1. Ni5SnSi [P4/mmm, #123]: r²SCAN ρλ figure of merit along the worst transport axis 33.9 ×10⁻¹⁶ Ω m²
2. LaNiGa2 [R-3m, #166]: r²SCAN ρλ figure of merit along the worst transport axis 28.7 ×10⁻¹⁶ Ω m²
3. CaMgAu [P-62m, #189]: r²SCAN ρλ figure of merit along the worst transport axis 18.2 ×10⁻¹⁶ Ω m²
4. NbRh3Sn2 [Imma, #74]: r²SCAN ρλ figure of merit along the worst transport axis 65.1 ×10⁻¹⁶ Ω m²